## ordered MgSe$_{0.25}$Te$_{0.75}$(010) in No. 8, 9.0 Å film
DFT-PBE results
electron affinity: 3.4 eV

## WCu in No. 67
SevenNet-l3i5 (machine-learned potential) results
volume: 14 Å³/atom